LDA predicts that Ag_{Ge} in ZrGeO4 in I4_1/a, no. 88 (1 in 4) (remark: doubtful: it includes the strain energy of another functional's geometry) has a substitution energy E_sub of 7.25 eV.
PBEsol gives the (11-20) facet of Nb2C (niobium carbide) in P-3m1, no. 164 (7.8 Å film) a surface energy of 3.26 J m⁻².
PBEsol gives Ba2PdAg3Sb4 (barium palladium silver antimonide) in P-4m2, no. 115 a density of states within about 0.4 eV of the Fermi energy of 0.404 states/eV per atom.
PBEsol gives the intermetallic CrIr2Rh (100) surface in I4/mmm, no. 139 (5.7 Å film) an electron work function of 5.09 eV.
MACE-MPA-0+D3(BJ) (machine-learned potential) predicts that Ca2LaInSe4 in P2/m has a Hill shear modulus of 23.02 GPa, a Young's modulus (Voigt–Reuss–Hill average) of 58.01 GPa, an isotropic Poisson ratio (VRH) of 0.260, a longitudinal wave velocity of the polycrystalline aggregate of 3.812 km s⁻¹, a transverse wave speed c_T in a polycrystalline solid of 2.171 km s⁻¹ and a Debye characteristic temperature from elastic data of 237.7 K.
HISS predicts that intermetallic TiGa in P-1, no. 2 has a density of states within about 0.4 eV of the Fermi energy of 0.541 states/eV per atom.
HSE12 gives a two-dimensional structure of HfSe2 (hafnium selenide) in R-3m, no. 166 (2 layers) an E_vac − E_CBM of 4.83 eV.
HSE06 gives Ba_{Cs} in Cs2AgAuTe2 (cesium silver gold telluride) in P-6m2, no. 187 (1 in 8) (remark: doubtful: it includes the strain energy of another functional's geometry) a substitution energy E_sub of -0.29 eV.